First-principles data

Crystal & Case & Functional & Remark & Net spin on the atom (in its Voronoi cell) [electrons] \\
\hline
ferroelectric orthorhombic HfO2 & Ti substitutional on Hf (Ti_Hf), charge -1, spin 1/2, about C1 symmetry, nucleus: Ti with 7 O at 2.03 to 2.39 Å, part of the defect and with the most spin & r2SCAN on HSE06 geometries & the electron may be partly the host's own & 0.894 \\